First-principles data

compound, system, functional, remark, "trap energy E_T − E_V for the +1/-1 transition, with respect to the InAs valence band [eV]", depth of the (+1/-1) level below the InAs conduction band minimum [eV], +1/-1 CTL referenced to the VBM of amorphous Al₂O₃ [eV], (+1/-1) charge transition level below the CBM of amorphous Al₂O₃ [eV]
interstitial H near the Al₂O₃/In-terminated InAs(001) interface, "0.9 Å into the amorphous Al2O3 from interface 2, the lower cation-terminated (001) face of InAs against Al2O3, bonded to 1 O at charge +1, bonded to 1 Al at charge -1", HSE06, one site in one model; one charge is only metastable; includes a wider rearrangement of the stack; not converged with the cell's size; its depth differs with its charge; this method missed its lab check, 1.61, -1.37, 3.48, 1.96